DFT results

amorphous InGaZnO4 (cooled at 270 K/ps), Zn atom (neighbours O at 1.95, 2.04 and 2.05 Å; H at 1.61 Å; nearest metal Zn at 2.75 Å; 1.61 Å from the defect) at an O vacancy holding two H (charge 0; as two H on metals; the missing O was bonded to 3 Zn; nearest metals Zn at 1.6 Å, Zn at 2.1 Å, Zn at 2.3 Å, Zn at 3.1 Å and In at 3.7 Å) by LAK on r²SCAN geometries (remark: such values missed their lab check; a learned potential made the glass; the sign means little, as η is near 1) → quadrupole coupling C_Q of ⁶⁷Zn 13.6 MHz, field-gradient asymmetry η 0.97